{"formula": "Zr2MgAg2F14", "sg": "C2/m, monoclinic", "xc": "r2SCAN", "electron density of states mass [m_e]": 6.6, "effective density of conduction states at 300 K [per cm³]": 4.3e+20, "distance to the next conduction band of its spin [eV]": 0.06, "hole mass [m_e]": 4.9, "hole density of states mass [m_e]": 7.5, "effective density of valence states at 300 K [per cm³]": 5.2e+20}
{"formula": "In2MgF8", "sg": "C2/m, monoclinic", "xc": "r2SCAN", "electron density of states mass [m_e]": 0.51, "effective density of conduction states at 300 K [per cm³]": 9.2e+18, "distance to the next conduction band [eV]": 3.34, "hole mass [m_e]": 5.7, "hole density of states mass [m_e]": 7.8, "effective density of valence states at 300 K [per cm³]": 5.5e+20}
{"formula": "C14H28N12O10", "sg": "P-1, triclinic", "xc": "r²SCAN+rVV10", "electron density of states mass [m_e]": 3.4, "effective density of conduction states at 300 K [per cm³]": 1.6e+20, "distance to the next conduction band [eV]": 0.06, "hole mass [m_e]": 8.4, "hole density of states mass [m_e]": 9.4, "effective density of valence states at 300 K [per cm³]": 7.3e+20}
{"formula": "Ge2Ta2O7", "sg": "Cmc2_1, orthorhombic", "xc": "r2SCAN", "electron density of states mass [m_e]": 1.2, "effective density of conduction states at 300 K [per cm³]": 3.2e+19, "distance to the next conduction band [eV]": 0.15, "hole mass [m_e]": 2.5, "hole density of states mass [m_e]": 3.2, "effective density of valence states at 300 K [per cm³]": 1.4e+20}
{"formula": "NbCuK2S4", "sg": "Fddd, orthorhombic", "xc": "r²SCAN+rVV10", "electron density of states mass [m_e]": 1.9, "effective density of conduction states at 300 K [per cm³]": 6.3e+19, "distance to the next conduction band [eV]": 0.00, "hole mass [m_e]": 1.2, "hole density of states mass [m_e]": 2.0, "effective density of valence states at 300 K [per cm³]": 7.1e+19}
{"formula": "C12H12O2", "sg": "P21/c", "xc": "r²SCAN+rVV10", "electron density of states mass [m_e]": 2.7, "effective density of conduction states at 300 K [per cm³]": 1.1e+20, "distance to the next conduction band [eV]": 0.41, "hole mass [m_e]": 4.0, "hole density of states mass [m_e]": 6.6, "effective density of valence states at 300 K [per cm³]": 4.3e+20}
{"formula": "C15H16N4O2", "sg": "Cc, monoclinic", "xc": "r²SCAN+rVV10", "electron density of states mass [m_e]": 8.7, "effective density of conduction states at 300 K [per cm³]": 6.4e+20, "distance to the next conduction band [eV]": 0.00, "hole mass [m_e]": 25, "hole density of states mass [m_e]": 16, "effective density of valence states at 300 K [per cm³]": 1.7e+21}
{"formula": "MnCuP2O7", "sg": "C2, monoclinic", "xc": "r²SCAN+U", "electron density of states mass [m_e]": 12, "effective density of conduction states at 300 K [per cm³]": 1e+21, "distance to the next conduction band of its spin [eV]": 3.81, "hole mass [m_e]": 9.5, "hole density of states mass [m_e]": 10, "effective density of valence states at 300 K [per cm³]": 8e+20}
{"formula": "GaHg2LiS4", "sg": "I-42m, tetragonal", "xc": "r2SCAN", "electron density of states mass [m_e]": 0.18, "effective density of conduction states at 300 K [per cm³]": 1.9e+18, "distance to the next conduction band [eV]": 2.68, "hole mass [m_e]": 0.88, "hole density of states mass [m_e]": 1.5, "effective density of valence states at 300 K [per cm³]": 4.4e+19}
{"formula": "K2HfB2O6", "sg": "R-3m, rhombohedral", "xc": "r2SCAN", "electron density of states mass [m_e]": 0.90, "effective density of conduction states at 300 K [per cm³]": 2.1e+19, "distance to the next conduction band [eV]": 0.72, "hole mass [m_e]": 1.8, "hole density of states mass [m_e]": 2.9, "effective density of valence states at 300 K [per cm³]": 1.2e+20}
{"formula": "NpBa2Rb3Se6", "sg": "C2/m, monoclinic", "xc": "r²SCAN+rVV10", "electron density of states mass [m_e]": 8.0, "effective density of conduction states at 300 K [per cm³]": 5.6e+20, "distance to the next conduction band of its spin [eV]": 0.01, "hole mass [m_e]": 19, "hole density of states mass [m_e]": 9.1, "effective density of valence states at 300 K [per cm³]": 6.9e+20}
{"formula": "VMnMg2O6", "sg": "P1, triclinic", "xc": "r²SCAN+U", "electron density of states mass [m_e]": 5.7, "effective density of conduction states at 300 K [per cm³]": 3.4e+20, "distance to the next conduction band of its spin [eV]": 0.50, "distance to the conduction bottom of the other spin [eV]": 0.62, "hole mass [m_e]": 2.0, "hole density of states mass [m_e]": 1.4}
{"formula": "InPb2LiO6", "sg": "R3, rhombohedral", "xc": "r2SCAN", "electron density of states mass [m_e]": 0.26, "effective density of conduction states at 300 K [per cm³]": 3.4e+18, "distance to the next conduction band [eV]": 3.49, "hole mass [m_e]": 4.3, "hole density of states mass [m_e]": 14, "effective density of valence states at 300 K [per cm³]": 1.3e+21}
{"formula": "tetragonal strontium stannate", "xc": "r2SCAN", "electron density of states mass [m_e]": 0.30, "effective density of conduction states at 300 K [per cm³]": 4.2e+18, "distance to the next conduction band [eV]": 3.49, "hole mass [m_e]": 2.1, "hole density of states mass [m_e]": 8.8, "effective density of valence states at 300 K [per cm³]": 6.5e+20}
{"formula": "IrAlAcO6", "sg": "P312, trigonal", "xc": "r2SCAN", "electron density of states mass [m_e]": 6.3, "effective density of conduction states at 300 K [per cm³]": 3.9e+20, "distance to the next conduction band of its spin [eV]": 0.18, "hole mass [m_e]": 20, "hole density of states mass [m_e]": 14, "effective density of valence states at 300 K [per cm³]": 1.3e+21}
{"formula": "Ag2MgSnTe4", "sg": "I-4", "xc": "r²SCAN+rVV10", "electron density of states mass [m_e]": 0.15, "effective density of conduction states at 300 K [per cm³]": 1.5e+18, "distance to the next conduction band [eV]": 1.35, "hole mass [m_e]": 0.57, "hole density of states mass [m_e]": 0.72, "effective density of valence states at 300 K [per cm³]": 1.5e+19}
{"formula": "BaCuScTeS2", "sg": "Cmcm", "xc": "r²SCAN+rVV10", "electron density of states mass [m_e]": 1.1, "effective density of conduction states at 300 K [per cm³]": 3e+19, "distance to the next conduction band [eV]": 0.25, "hole mass [m_e]": 0.45, "hole density of states mass [m_e]": 0.83, "effective density of valence states at 300 K [per cm³]": 1.9e+19}
{"formula": "Cm2PoS2", "sg": "P-3m1, trigonal", "xc": "r²SCAN+rVV10", "electron density of states mass [m_e]": 1.9, "effective density of conduction states at 300 K [per cm³]": 6.4e+19, "distance to the next conduction band of its spin [eV]": 0.30, "hole mass [m_e]": 1.1, "hole density of states mass [m_e]": 1.9, "effective density of valence states at 300 K [per cm³]": 6.5e+19}
{"formula": "AuKRbSb", "sg": "Ama2, orthorhombic", "xc": "r²SCAN+rVV10", "electron density of states mass [m_e]": 0.47, "effective density of conduction states at 300 K [per cm³]": 8.2e+18, "distance to the next conduction band [eV]": 0.46, "hole mass [m_e]": 2.0, "hole density of states mass [m_e]": 2.2, "effective density of valence states at 300 K [per cm³]": 8e+19}
{"formula": "ZnLaCsSe3", "sg": "Cmcm, orthorhombic", "xc": "r²SCAN+rVV10", "electron density of states mass [m_e]": 0.42, "effective density of conduction states at 300 K [per cm³]": 6.9e+18, "distance to the next conduction band [eV]": 0.36, "hole mass [m_e]": 1.2, "hole density of states mass [m_e]": 2.4, "effective density of valence states at 300 K [per cm³]": 9.4e+19}
{"formula": "C30H30O4", "sg": "P-1, triclinic", "xc": "r²SCAN+rVV10", "electron density of states mass [m_e]": 9.1, "effective density of conduction states at 300 K [per cm³]": 6.9e+20, "distance to the next conduction band [eV]": 2.30, "hole mass [m_e]": 2.5, "hole density of states mass [m_e]": 7.0, "effective density of valence states at 300 K [per cm³]": 4.7e+20}
{"formula": "CsNi(SCN)3", "sg": "P21/c", "xc": "r2SCAN", "electron density of states mass [m_e]": 16, "effective density of conduction states at 300 K [per cm³]": 1.6e+21, "distance to the next conduction band of its spin [eV]": 0.20, "hole mass [m_e]": 4.4, "hole density of states mass [m_e]": 5.1, "effective density of valence states at 300 K [per cm³]": 2.9e+20}
{"formula": "Cs6HI3Cl2", "sg": "C2/m, monoclinic", "xc": "r²SCAN+rVV10", "electron density of states mass [m_e]": 1.5, "effective density of conduction states at 300 K [per cm³]": 4.7e+19, "distance to the next conduction band [eV]": 0.17, "hole mass [m_e]": 22, "hole density of states mass [m_e]": 13, "effective density of valence states at 300 K [per cm³]": 1.1e+21}
{"formula": "Rb2MnHCl6", "sg": "I4/mmm", "xc": "r²SCAN+U+rVV10", "electron density of states mass [m_e]": 3.1, "effective density of conduction states at 300 K [per cm³]": 1.4e+20, "distance to the next conduction band of its spin [eV]": 2.03, "hole mass [m_e]": 0.97, "hole density of states mass [m_e]": 2.6, "effective density of valence states at 300 K [per cm³]": 1.1e+20}
{"formula": "Tl3CeBi3S8", "sg": "R-3m", "xc": "r²SCAN+rVV10", "electron density of states mass [m_e]": 4.9, "effective density of conduction states at 300 K [per cm³]": 2.7e+20, "distance to the next conduction band [eV]": 0.14, "hole mass [m_e]": 0.42, "hole density of states mass [m_e]": 0.39, "effective density of valence states at 300 K [per cm³]": 6e+18}
{"formula": "GaMnSr2S5", "sg": "P1, triclinic", "xc": "r2SCAN", "electron density of states mass [m_e]": 3.0, "effective density of conduction states at 300 K [per cm³]": 1.3e+20, "distance to the next conduction band of its spin [eV]": 0.00, "hole mass [m_e]": 14, "hole density of states mass [m_e]": 7.8, "effective density of valence states at 300 K [per cm³]": 5.4e+20}
{"formula": "MgFe2P2O8", "sg": "P1, triclinic", "xc": "r²SCAN+U", "electron density of states mass [m_e]": 12, "effective density of conduction states at 300 K [per cm³]": 1.1e+21, "distance to the next conduction band of its spin [eV]": 0.40, "hole density of states mass [m_e]": 36, "effective density of valence states at 300 K [per cm³]": 5.5e+21, "distance to the next valence band of its spin [eV]": 0.56}
{"formula": "In2SrP2", "sg": "R-3m, rhombohedral", "xc": "r²SCAN+rVV10", "electron density of states mass [m_e]": 0.11, "effective density of conduction states at 300 K [per cm³]": 9e+17, "distance to the next conduction band [eV]": 0.91, "hole mass [m_e]": 0.19, "hole density of states mass [m_e]": 0.30, "effective density of valence states at 300 K [per cm³]": 4.1e+18}
{"formula": "chloroform", "sg": "Pnma, orthorhombic", "xc": "r²SCAN+rVV10", "electron density of states mass [m_e]": 2.8, "effective density of conduction states at 300 K [per cm³]": 1.2e+20, "distance to the next conduction band [eV]": 0.03, "hole mass [m_e]": 4.3, "hole density of states mass [m_e]": 7.1, "effective density of valence states at 300 K [per cm³]": 4.7e+20}
{"formula": "KHoW2O8", "sg": "C2/c", "xc": "r2SCAN", "electron density of states mass [m_e]": 6.4, "effective density of conduction states at 300 K [per cm³]": 4e+20, "distance to the next conduction band [eV]": 0.14, "hole mass [m_e]": 5.4, "hole density of states mass [m_e]": 9.4, "effective density of valence states at 300 K [per cm³]": 7.2e+20}
{"formula": "Cs3AsCl6", "sg": "P2_1/c, monoclinic", "xc": "r²SCAN+rVV10", "electron density of states mass [m_e]": 4.2, "effective density of conduction states at 300 K [per cm³]": 2.2e+20, "distance to the next conduction band [eV]": 0.00, "hole mass [m_e]": 2.1, "hole density of states mass [m_e]": 3.0, "effective density of valence states at 300 K [per cm³]": 1.3e+20}
{"formula": "ordered In0.75Ga0.25Sb", "sg": "P-43m, cubic", "xc": "r²SCAN+rVV10", "electron density of states mass [m_e]": 0.013, "effective density of conduction states at 300 K [per cm³]": 3.8e+16, "distance to the next conduction band [eV]": 1.14, "hole mass [m_e]": 0.34, "hole density of states mass [m_e]": 1.1, "effective density of valence states at 300 K [per cm³]": 2.9e+19}